Simulation summary

Q: What does HSE06 give for Si on As's site with added H near the interface of Al2O3 on As-terminated In0.5Ga0.5As(001) (3.8 Å into the In0.5Ga0.5As from interface 1, the upper As-terminated (001) face of In0.5Ga0.5As against Al2O3) (remark: one site in one model; not checked against measurements)?
A: The energy gained by binding H, relative to interstitial H 9.1 Å into In0.5Ga0.5As, for EF at the In0.5Ga0.5As valence-band edge is 0.96 eV, the Eb (positive = bound) vs. H_i at 9.1 Å depth in In0.5Ga0.5As, EF = (EV + EC)/2 of In0.5Ga0.5As is 0.96 eV and the dissociation energy to interstitial H 9.1 Å inside the In0.5Ga0.5As, Fermi level at the bottom of the In0.5Ga0.5As conduction band is 0.96 eV.